Computed values

formula; space group; system; theory; remark; result
monoclinic HfO2; -; Rh substituting for Hf (RhHf), total spin moment of 1 μB in the 0 charge state and 0 μB in the -1 charge state; HISS; "the host also self-traps holes; such values missed their lab check"; luminescence band width at 0 K for capture of a hole by the defect with charge -1 0.53 eV
β-Si3N4; P63/m; Si on N's site, on the N site with 3 Si neighbours at a mean 1.73 Å, net spin 0 μB at charge +1 and 1 μB at charge 0; DD-r2SCAN; "one charge is never the lowest (negative U); such values missed their lab check"; "emission FWHM at 0 K for electron capture in charge state +1 0.51 eV; luminescence band width at 0 K for capture of a hole by the defect with charge 0 0.44 eV"
α-quartz SiO2; P3221; As substituting for Si (AsSi), total spin moment of 1 μB in the 0 charge state and 0 μB in the -1 charge state; r2SCAN meta-GGA; "one charge is never the lowest (negative U); such values missed their lab check"; "emission FWHM at 0 K for electron capture in charge state 0 0.70 eV; luminescence band width at 0 K for capture of a hole by the defect with charge -1 0.63 eV"
InGaZnO4; P2/m; Li–vacancy complex (LiZn–VO), ordered cations, at the O site with nearest neighbours 3 In + 1 Zn (d_avg = 2.12 Å), spin moment 1 μB in the 0 charge state and 0 μB in the -1 charge state; HISS; "one charge is never the lowest (negative U); such values missed their lab check"; luminescence band width at 0 K for capture of a hole by the defect with charge -1 0.47 eV
wurtzite GaN; P63mc; Rh substituting for Ga (RhGa), total spin moment of 2 μB in the 0 charge state and 3 μB in the -1 charge state; HSE06 hybrid DFT; such values missed their lab check; luminescence band width at 0 K for capture of a hole by the defect with charge -1 0.42 eV
Si-I; -; interstitial Ge atom (Ge_i), spin magnetic moments of 1 and 0 μB in charge states +1 and 0, respectively, metastable in charge state +1; HSE06 hybrid DFT; "one charge is never the lowest (negative U); such values missed their lab check"; emission FWHM at 0 K for electron capture in charge state +1 0.13 eV
m-ZrO2; -; Re substituting for Zr (ReZr), total spin moment of 2 μB in the +1 charge state and 3 μB in the 0 charge state; HISS; "a lower electronic state was found; the host also self-traps holes; such values missed their lab check"; luminescence band width at 0 K for capture of a hole by the defect with charge 0 0.46 eV
4H-SiC; -; interstitial Ir atom (Ir_i), total spin moment of 0 μB in the +1 charge state and 1 μB in the 0 charge state; DD-r2SCAN; such values missed their lab check; "emission FWHM at 0 K for electron capture in charge state +1 0.29 eV; luminescence band width at 0 K for capture of a hole by the defect with charge 0 0.34 eV"